SnSi3O8 (P2/m)
functional: GGA-PBE
reciprocal of the direction-averaged inverse hole effective mass: 1.387 m₀
G_H: 152.1 GPa
polycrystalline Young's modulus (Hill): 377.6 GPa
Poisson's ratio (Voigt–Reuss–Hill average): 0.241
longitudinal wave speed c_L in a polycrystal: 9.407 km/s